DFT results

compound; symmetry; case; theory; remark; result
MgMn2Rh3; P4/mmm, No. 123; neutral Rh-on-Mn antisite, 24-atom simulation cell; DFT (PBEsol); -; "electronic DOS in a window of about ±0.4 eV centered on the Fermi energy 0.908 states/eV per atom; spin polarization near the Fermi level 44.88 %; maximum atom-resolved spin moment 3.331 μ_B"
Cu2HgSnSe3Te; Cm, No. 8; neutral Sn-on-Hg antisite, 32-atom simulation cell; DFT (PBEsol); -; electronic DOS in a window of about ±0.4 eV centered on the Fermi energy 0.168 states/eV per atom
KCr4O8; I4/m; Fe substituting for Cr, 25% Fe; LDA+U; -; "electronic DOS in a window of about ±0.4 eV centered on the Fermi energy 0.278 states/eV per atom; spin polarization near the Fermi level 99.97 %; total spin magnetic moment of the cell 11 μ_B; maximum atom-resolved spin moment 3.776 μ_B"
Pd3AuBi2Sb6; R-3, No. 148; neutral Bi-on-Au antisite, 48-atom simulation cell; DFT (PBEsol); -; electronic DOS in a window of about ±0.4 eV centered on the Fermi energy 0.425 states/eV per atom
Y2Ni4Ga3Si; P-4m2, No. 115; -; HSE06 hybrid DFT; -; electronic DOS in a window of about ±0.4 eV centered on the Fermi energy 0.459 states/eV per atom
MgTa3Fe8; P3m1, No. 156; neutral vacancy on the Ta sublattice (next to 12 Fe, 3 Mg and 1 Ta), 36-atom simulation cell; r2SCAN+rVV10; -; "electronic DOS in a window of about ±0.4 eV centered on the Fermi energy 0.775 states/eV per atom; spin polarization near the Fermi level -6.00 %; total spin magnetic moment of the cell 47.58 μ_B; maximum atom-resolved spin moment 2.578 μ_B"
Sc4Nb6Ge5As; Amm2, No. 38; two solute atoms far from each other; SG4; -; electronic DOS in a window of about ±0.4 eV centered on the Fermi energy 0.546 states/eV per atom
Sr5Al5Sn; P-6m2; -; HSE06 hybrid DFT; doubtful; electronic DOS in a window of about ±0.4 eV centered on the Fermi energy 0.308 states/eV per atom
Rh2Ni2AsP; P4mm; -; HSE06 hybrid DFT; -; electronic DOS in a window of about ±0.4 eV centered on the Fermi energy 0.103 states/eV per atom
Rh7Ga; Fm-3m, No. 225; Sn incorporated on the Ga sublattice, substituted fraction x = 1/4; DFT (PBEsol); -; electronic DOS in a window of about ±0.4 eV centered on the Fermi energy 1.051 states/eV per atom
Hf3TiNi2Si4; Amm2; -; HISS; -; "electronic DOS in a window of about ±0.4 eV centered on the Fermi energy 0.273 states/eV per atom; ΔE_mix vs. P4/mbm Ti2NiSi2 and P4/mbm Hf2NiSi2 3.805 meV atom⁻¹"
Al3GaB8; Fmmm, No. 69; -; r2SCAN meta-GGA; -; "electronic DOS in a window of about ±0.4 eV centered on the Fermi energy 0.127 states/eV per atom; ΔE_mix vs. P6/mmm AlB2 and P6/mmm GaB2 16.78 meV atom⁻¹"